DFT results

r2SCAN meta-GGA gives ThNi2B2C (I4/mmm) a states at Fermi level with spin-orbit coupling of 0.53 per eV per atom.
HSE06 hybrid DFT predicts that a Zr_La center in double perovskite lanthanum magnesium titanate (remark: further charges may be stable) has a transition level above valence band (+1/0) of 3.96 eV and a transition level below conduction band (+1/0) of 0.98 eV.
DD-RSH-CAM gives a V_Te center in Cd3BeTe4 (I-42m) (remark: further charges may be stable) a transition level above valence band (+2/0) of 0.93 eV, a transition level below conduction band (+2/0) of 1.48 eV, a transition level above valence band (0/-2) of 2.06 eV and a transition level below conduction band (0/-2) of 0.35 eV.
r²SCAN with HSE06 band edges gives an Ag_In center in ordered AgIn0.5Al0.5O2 (P-3m1) a unpaired electrons (charge +2) of 0.00, a unpaired electrons (charge +1) of 1, a unpaired electrons (charge 0) of 2 and a unpaired electrons (charge -1) of 1.